We ran rVV10 on substitutional Na on the Fe site (NaFe) (next to 4 Fe and 4 Ge) in D03 Fe3Ge (1 out of 24) and found that its density of electronic states g(E) within roughly 0.4 eV on either side of the Fermi level is 0.890 states/eV per atom, its spin polarisation near the Fermi level is -21.36 %, its total magnetization of the cell is 45.27 Bohr magnetons and its largest local magnetic moment (spin contribution) is 2.518 Bohr magnetons.